DFT results

Q: What does r²SCAN give for tetragonal intermetallic Fe4Ir (space group I4/m)?
A: The permittivity at 633 nm (ε1) is -2.1 and the permittivity at 633 nm (ε2) is 22.

Task: estimate the r²SCAN result for tetragonal barium bismuth hafnium oxide Ba2BiHfO6 (space group I4/m).
Answer: permittivity at 633 nm (ε1) 5.2 and permittivity at 633 nm (ε2) 0.71

Q: What does r²SCAN give for tetragonal lithium palladium antimonide Li3Pd4Sb (space group I4/mmm)?
A: The permittivity at 633 nm (ε1) is -5.3 and the permittivity at 633 nm (ε2) is 14.

Q: What does r²SCAN give for tetragonal intermetallic CaScAuZn (space group P4mm)?
A: The permittivity at 633 nm (ε1) is -5.3 and the permittivity at 633 nm (ε2) is 9.8.

Task: estimate the r²SCAN result for tetragonal ordered Zr0.5Ti2.5Ru2 (space group P4/mmm).
Answer: permittivity at 633 nm (ε1) 17 and permittivity at 633 nm (ε2) 35

Task: estimate the r²SCAN result for hexagonal intermetallic Mg4IrPdIn2 (space group P-6m2).
Answer: permittivity at 633 nm (ε1) -8.0 and permittivity at 633 nm (ε2) 16

Q: What does r²SCAN give for monoclinic intermetallic Ba2RhIn2 (space group C2/m)?
A: The permittivity at 633 nm (ε1) is -3.6 and the permittivity at 633 nm (ε2) is 14.

Task: estimate the r²SCAN result for tetragonal intermetallic Zr2Pd2Zn (space group P4/mbm).
Answer: permittivity at 633 nm (ε1) 4.3 and permittivity at 633 nm (ε2) 17

Q: What does r²SCAN give for Cr3Si-type Ta3Pt?
A: The permittivity at 633 nm (ε1) is 1.6 and the permittivity at 633 nm (ε2) is 36.

Q: What does r²SCAN give for orthorhombic intermetallic Zr6Ru5Cu (space group Immm)?
A: The permittivity at 633 nm (ε1) is 2.5 and the permittivity at 633 nm (ε2) is 21.

Q: What does r²SCAN give for cubic intermetallic Sr3Pd4In4 (space group I-43m)?
A: The permittivity at 633 nm (ε1) is -5.0 and the permittivity at 633 nm (ε2) is 6.8.

Task: estimate the r2SCAN+rVV10 result for orthorhombic intermetallic Sr2HgBi2 (space group Cmc21).
Answer: permittivity at 633 nm (ε1) 19 and permittivity at 633 nm (ε2) 15

Q: What does r²SCAN give for tetragonal holmium palladium silicide HoPd2Si2 (space group I4/mmm)?
A: The permittivity at 633 nm (ε1) is -5.6 and the permittivity at 633 nm (ε2) is 12.

Q: What does r²SCAN give for Ti3Mn2Ga3 (space group P-62m)?
A: The permittivity at 633 nm (ε1) is -2.6 and the permittivity at 633 nm (ε2) is 22.

Task: estimate the r2SCAN+rVV10 result for Ba2Pt2Sb (space group C2/c).
Answer: permittivity at 633 nm (ε1) 3.3 and permittivity at 633 nm (ε2) 17

Task: estimate the r²SCAN result for hexagonal intermetallic Lu3Ni8Al (space group P63/mmc).
Answer: permittivity at 633 nm (ε1) -5.7 and permittivity at 633 nm (ε2) 22

Task: estimate the r²SCAN result for monoclinic rhodium arsenide Rh3As2 (space group P21/m).
Answer: permittivity at 633 nm (ε1) 5.7 and permittivity at 633 nm (ε2) 23

Q: What does r²SCAN give for Ca2Pd3Sb4 (space group I4/mmm)?
A: The permittivity at 633 nm (ε1) is -7.5 and the permittivity at 633 nm (ε2) is 9.6.

Task: estimate the r²SCAN result for Mg2Sn5 (space group Pmmn).
Answer: permittivity at 633 nm (ε1) -30 and permittivity at 633 nm (ε2) 28

Q: What does r²SCAN give for orthorhombic scandium iridium phosphide Sc3Ir4P4 (space group Immm)?
A: The permittivity at 633 nm (ε1) is 8.8 and the permittivity at 633 nm (ε2) is 13.

Task: estimate the r²SCAN result for HfNiPdPt (space group Pmmm).
Answer: permittivity at 633 nm (ε1) 19 and permittivity at 633 nm (ε2) 42

Task: estimate the r²SCAN result for Er2RhSi3 (space group P63/mmc).
Answer: permittivity at 633 nm (ε1) 4.3 and permittivity at 633 nm (ε2) 24

Q: What does r²SCAN give for LaAg7Ga5 (space group Imm2)?
A: The permittivity at 633 nm (ε1) is -18 and the permittivity at 633 nm (ε2) is 22.

Task: estimate the r²SCAN result for CoTe (space group P63/mmc).
Answer: permittivity at 633 nm (ε1) 2.4 and permittivity at 633 nm (ε2) 18

Task: estimate the r²SCAN result for rhombohedral calcium zirconium tantalum nitride Ca4Zr3TaN8 (space group R-3m).
Answer: permittivity at 633 nm (ε1) 5.9 and permittivity at 633 nm (ε2) 0.18

Task: estimate the r²SCAN result for Ac2Pt3GaSi4 (space group P-4m2).
Answer: permittivity at 633 nm (ε1) 0.49 and permittivity at 633 nm (ε2) 16

Q: What does r²SCAN give for monoclinic Zr6As2O (space group C2/m)?
A: The permittivity at 633 nm (ε1) is 3.4 and the permittivity at 633 nm (ε2) is 22.

Task: estimate the r²SCAN result for TaNbInC (space group P-6m2).
Answer: permittivity at 633 nm (ε1) 8.7 and permittivity at 633 nm (ε2) 16

Q: What does r²SCAN give for tetragonal intermetallic Li2AuSn2 (space group I41/amd)?
A: The permittivity at 633 nm (ε1) is 0.72 and the permittivity at 633 nm (ε2) is 7.4.

Task: estimate the r²SCAN result for hexagonal intermetallic Pt3In (space group P63/mmc).
Answer: permittivity at 633 nm (ε1) -0.70 and permittivity at 633 nm (ε2) 26

Q: What does r²SCAN give for monoclinic calcium copper germanide Ca3Cu2Ge4 (space group C2/m)?
A: The permittivity at 633 nm (ε1) is 6.3 and the permittivity at 633 nm (ε2) is 12.

Q: What does r²SCAN give for orthorhombic calcium bismuth oxide Ca2BiO4 (space group Pbam)?
A: The permittivity at 633 nm (ε1) is 4.5 and the permittivity at 633 nm (ε2) is 0.05.